Calculated properties

Task: estimate the GGA-PBE result for Zr$_4$Nb$_2$N$_3$ (C2/m, No. 12) (on the lattice of Ta4Nb2N3).
Answer: mean nearest-neighbor separation 2.148 Å and mean distance d$_{avg}$ of the 3 nearest atoms from the Zr site 2.176 Å

Task: estimate the GGA-PBEsol result for α-Zr$_2$N$_2$S (+2.4% biaxial strain in the (11-20) plane, other dimensions held).
Answer: mean nearest-neighbor separation 2.284 Å, min. N–1NN distance 2.142 Å and d$_{max}$ from N to its first coordination shell 2.186 Å

Task: estimate the GGA-PBE result for a two-dimensional (2D) nanosheet of GeSc$_2$Te$_4$.
Answer: mean nearest-neighbor separation 2.858 Å, thickness d from the bottommost to the topmost atom 11.05 Å, length of lattice vector a 4.102 Å and mean distance d$_{avg}$ of the 6 nearest atoms from the Sc site 2.942 Å

Task: estimate the GGA-PBEsol result for SnGe$_2$Se$_3$ (Cm, No. 8) (+1.5% shear strain between [001] and [010]).
Answer: mean nearest-neighbor separation 2.677 Å, min. Ge–1NN distance 2.629 Å and d$_{max}$ from Ge to its first coordination shell 3.150 Å

Task: estimate the GGA-PBEsol result for a two-dimensional (2D) nanosheet of TiSeTe.
Answer: mean nearest-neighbor separation 2.596 Å, thickness d from the bottommost to the topmost atom 3.280 Å, length of lattice vector a 3.572 Å and mean distance d$_{avg}$ of the 6 nearest atoms from the Ti site 2.640 Å

Task: estimate the PBE+D3(BJ) result for SnSSe (C2/m, No. 12) (-2.25% uniaxial strain along [010], other dimensions held).
Answer: mean nearest-neighbor separation 2.620 Å, min. Se–1NN distance 2.696 Å and d$_{max}$ from Se to its first coordination shell 2.719 Å

Task: estimate the GGA-PBEsol result for Ti$_2$CoCu (P4/mmm, No. 123) (+2% uniaxial strain along [100], other dimensions held).
Answer: mean nearest-neighbor separation 2.584 Å, min. Ti–1NN distance 2.584 Å and d$_{max}$ from Ti to its first coordination shell 2.619 Å

Task: estimate the GGA-PBEsol result for CdZnS2 (P3m1) (+2% biaxial strain in the (0001) plane, other dimensions held).
Answer: mean nearest-neighbor separation 2.401 Å, min. Zn–1NN distance 2.336 Å and d$_{max}$ from Zn to its first coordination shell 2.420 Å

Task: estimate the PBE+D3(BJ) result for WVSe$_4$ (P-6m2, No. 187) (on the lattice of WVS4).
Answer: mean nearest-neighbor separation 2.460 Å and mean distance d$_{avg}$ of the 3 nearest atoms from the Se site 2.460 Å

Task: estimate the GGA-PBE result for InSc$_3$O$_6$ (R3, No. 146) (+2% biaxial strain in the (0001) plane, other dimensions held).
Answer: mean nearest-neighbor separation 2.120 Å, min. Sc–1NN distance 2.111 Å and d$_{max}$ from Sc to its first coordination shell 2.250 Å

Q: What does PBE+D3(BJ) give for ordered Hf$_{0.5}$Zr$_{0.5}$S$_2$ (P2/m, No. 10) (+2.25% shear strain between [010] and [100])?
A: The mean nearest-neighbor separation is 2.538 Å, the min. S–1NN distance is 2.534 Å and the d$_{max}$ from S to its first coordination shell is 2.557 Å.

Task: estimate the GGA-PBEsol result for TiGeO$_4$ (Cmmm, No. 65) (on the lattice of HfGeO4).
Answer: mean nearest-neighbor separation 1.975 Å and mean distance d$_{avg}$ of the 6 nearest atoms from the Ti site 2.008 Å

Q: What does r²SCAN give for Pd3P (Pnma) (+1.6% uniaxial strain along [010], other dimensions held)?
A: The mean nearest-neighbor separation is 2.323 Å, the min. Pd–1NN distance is 2.312 Å and the d$_{max}$ from Pd to its first coordination shell is 2.653 Å.

Q: What does PBE+D3(BJ) give for TiSn$_3$S$_4$Se$_4$ (P3m1, No. 156) (+2% uniaxial strain along [0001], other dimensions held)?
A: The mean nearest-neighbor separation is 2.601 Å, the min. Sn–1NN distance is 2.584 Å and the d$_{max}$ from Sn to its first coordination shell is 2.688 Å.

Q: What does GGA-PBEsol give for wurtzite beryllium telluride (+1.5% uniaxial strain along [11-20], other dimensions held)?
A: The mean nearest-neighbor separation is 2.434 Å, the min. Te–1NN distance is 2.434 Å and the d$_{max}$ from Te to its first coordination shell is 2.445 Å.

Task: estimate the GGA-PBEsol result for D023 hafnium trialuminide (+2% uniaxial strain along [001], other dimensions held).
Answer: mean nearest-neighbor separation 2.805 Å, min. Hf–1NN distance 2.806 Å and d$_{max}$ from Hf to its first coordination shell 3.010 Å